First-principles data

Crystal; Case; Theory; Remark; Equilibrium charge state with E_F = E_VBM of GaN [e]; Thermodynamically stable charge state at E_F = E_CBM in GaN [e]
an N vacancy near the interface of Si3N4 on the polar faces of GaN; 2.2 Å into the amorphous Si3N4 from interface 2, the N face, (000-1), of GaN against Si3N4, at a site bonded to 3 Si; HISS; "one site in one model; shallow levels aren't counted; a nearby site is lower; a lower state of another sort isn't counted; its rebonding leaves an atom further out short of a bond"; 3; 0.00
V_N–S complex near the SiO2/polar GaN interface; at a depth of 1.3 Å in GaN, measured from interface 1 between its Ga face (0001) and SiO2; TASK; "one site in one model; shallow levels aren't counted; the defect moves or rebonds away from this site"; 1; -1
Ga vacancy decorated with H near the interface of an Al2O3 overlayer on GaN(0001); at a depth of 0.8 Å in GaN, measured from interface 1 between its Ga face (0001) and Al2O3; TASK; "one site in one model; shallow levels aren't counted; includes a wider rearrangement of the stack"; 4; -2